W2SeSTe2 in P1
functional: SOGGA
remark: doubtful: it includes the strain energy of another functional's geometry
mixing energy relative to WSeTe and WSTe in the Pm structure: 1.952 meV per atom